Within hybrid DFT (HSE06), the (10-10) surface of Hf6ZnSn2 (P-62m, hexagonal) (13.2 Å film) is found to have an electronic density of states near the Fermi level (within about 0.2 eV) of 0.675 states/eV per atom.
Within DFT (r2SCAN), the (100) surface of Zr4TiIn3 (I4/mmm) (4.3 Å film) is found to have an electronic density of states near the Fermi level (within about 0.2 eV) of 1.169 states/eV per atom.